Calculations on a Hf atom (bonded to 7 O at 2.05 to 2.40 Å; 2.5 Å from the defect's centre; 3.5 Å into the amorphous HfO2 from the electrode's outer plane) at an O vacancy (2.1 Å into the amorphous HfO2 from the electrode's outer plane) in a stack of amorphous HfO2 between TiN(001) electrodes with 5.2 more O per nm² with PBEsol ΔSCF on r2SCAN geometries (remark: atoms' shifts narrowly missed their lab check; one small model of the interface; the stack has a lower, rebuilt form; the frozen core made Hf's shifts 21% too large in test molecules) yield a core-level Hf 4f binding-energy shift (relative to the same atom without the defect) of -0.09 eV, an initial-state part of the Hf 4f shift (relative to the same atom without the defect) of -0.07 eV and a final-state (screening) part of the Hf 4f shift (relative to the same atom without the defect) of -0.02 eV.

Calculations on a Hf atom (bonded to 5 O at 2.02 to 2.44 Å and 1 Hf at 3.73 Å; 2.1 Å from the defect's centre; 1.5 Å into the monoclinic HfO2 from the interface) at an O vacancy (charge -2; 1.8 Å into the monoclinic HfO2 from the interface) in a stack of m-phase HfO₂(001) on an amorphous SiO₂ layer with r2SCAN ΔSCF on HSE06 geometries (remark: atoms' shifts narrowly missed their lab check; one small model of the interface; the frozen core made Hf's shifts 21% too large in test molecules) yield a core-level Hf 4f binding-energy shift (relative to the same atom without the defect) of -1.89 eV.

Calculations on interstitial F next to interstitial H in monoclinic HfO2 (P21/c) (charge 0, atom: Hf with 7 O at 2.05 to 2.35 Å and 1 F at 2.31 Å, 2.3 Å from the defect) with PBEsol ΔSCF on r2SCAN geometries (remark: such values missed their lab check, which had only other elements; the frozen core may make Hf's shifts 10 to 20% too large) yield a core-level Hf 4f binding-energy shift (relative to the perfect crystal) of 0.30 eV.

Calculations on C on O's site next to F on O's site in HfZrO4 (Pc) (polar orthorhombic phase, Hf and Zr in alternate (001) planes, charge -1, on the O site with 2 Hf at 2.12 to 2.24 Å and 2 Zr at 2.15 to 2.26 Å and the O site with 2 Zr at 2.03 to 2.16 Å and 1 Hf at 2.13 Å, atom: Hf with 5 O at 2.08 to 2.20 Å, 1 C at 2.15 Å and 1 F at 2.27 Å, 2.1 Å from the defect) with r2SCAN ΔSCF (remark: such values missed their lab check, which had only other elements; the frozen core may make Hf's shifts 10 to 20% too large) yield a core-level Hf 4f binding-energy shift (relative to the perfect crystal) of -0.83 eV, an initial-state part of the Hf 4f shift (relative to the perfect crystal) of -0.56 eV and a final-state (screening) part of the Hf 4f shift (relative to the perfect crystal) of -0.27 eV.